| Formula | Case | Functional | Remark | Pair potential V(r) at r = 0.1 Å [eV] | Pair potential V(r) at r = 0.125 Å [eV] | Pair potential V(r) at r = 0.15 Å [eV] | Pair potential V(r) at r = 0.2 Å [eV] | Pair potential V(r) at r = 0.25 Å [eV] | Pair potential V(r) at r = 0.3 Å [eV] |
|---|---|---|---|---|---|---|---|---|---|
| an isolated pair of neutral Mg and Al atoms | lowest electronic state found, relative to the separate atoms | scalar-relativistic CCSD(T) | not checked against measurements | 11600.7 | 8148.7 | 6022.7 | 3582.5 | 2265.1 | 1500.9 |